formula & symmetry & method & result \\
\hline
W3Sb7 & Im-3m & r2SCAN & ΔHf 0.2 eV atom⁻¹ \\
Zn5V4 & I4/mmm & AM05 & density of states within about 0.2 eV of the Fermi energy 0.693 states/eV per atom \\